DFT results

According to RPBE, tetragonal HfMn₂Ga₅(114) (No. 139) has an E_ads(C) from RPBE of 2.64 eV.

At the RPBE level, hexagonal Ni₇P₄(101̄1) (No. 187) shows an E_ads(C) from RPBE of 2.916 eV, a CH₃ adsorption energy (RPBE) of 0.20 eV and a ΔE(*C) − ΔE(*CH₃) (GGA-RPBE) of 2.71 eV.

According to RPBE, tetragonal NaRuAs(100) (No. 129) has an E_ads(C) from RPBE of 1.96 eV, an E_ads(O) from RPBE of -0.39 eV and a DFT-RPBE ΔΔE_ads(C − O) of 2.34 eV.

At the RPBE level, orthorhombic Ti₃Ga₃Al₂(112) (No. 47) shows an E_ads(C) from RPBE of 1.39 eV.

At the RPBE level, hexagonal DyRe₂(0001) (No. 194) shows an E_ads(C) from RPBE of 1.30 eV.

According to RPBE, the (11-22) surface of ScPdSn (P-62c) has an E_ads(C) from RPBE of 2.378 eV, a CH₃ adsorption energy (RPBE) of 0.64 eV and a ΔE(*C) − ΔE(*CH₃) (GGA-RPBE) of 1.74 eV.

According to RPBE, the (210) surface of HfCuGe (Pnma) has an E_ads(C) from RPBE of 2.47 eV.

According to RPBE, orthorhombic WMo₂(001) (No. 69) (slab: large) has an E_ads(C) from RPBE of 1.41 eV, an E_ads(O) from RPBE of -1.49 eV and a DFT-RPBE ΔΔE_ads(C − O) of 2.91 eV.

According to RPBE, the (001) surface of Mg2Zr2Ti (I4/mmm) has an E_ads(C) from RPBE of 2.11 eV.

At the RPBE level, alpha-TiCr₂(110) shows an E_ads(C) from RPBE of 0.30 eV, an E_ads(O) from RPBE of -2.92 eV and a DFT-RPBE ΔΔE_ads(C − O) of 3.21 eV.

According to RPBE, tetragonal Nb₄O₅(201) (No. 137) has an E_ads(C) from RPBE of 0.25 eV.

At the RPBE level, rhombohedral ZnAlAsSe(112̄0) (No. 160) shows an E_ads(C) from RPBE of 3.84 eV.